Within DFT (r2SCAN), Pd4Si (P4/nmm) is found to have a D(E) averaged from about 0.2 eV below to about 0.2 eV above E_F of 0.360 states/eV per atom. Ca2Ti2SnO8 (C2/m) (-1.5% uniaxial strain along [001]) was studied in DFT (r2SCAN), where its E(ε) − E(0) equals 1.779 meV atom⁻¹ and its uniaxial stress σ (positive in tension) equals -2.917 GPa.